Simulation summary

With HSE06, we obtain for N on O's site near the interface of amorphous HfO2 on amorphous In2O3 (5.5 Å into the amorphous In2O3 from interface 1) (remark: one site in one model; one charge is only metastable; includes a wider rearrangement of the stack; an unsure charge correction; this method missed its lab check) a +5/+4 CTL referenced to the VBM of amorphous In2O3 of 3.12 eV.